Simulation summary

| compound | theory | calculated energy gap [eV] |
|---|---|---|
| double perovskite Ca2ScSbO6 | HSE06 | 5.79 |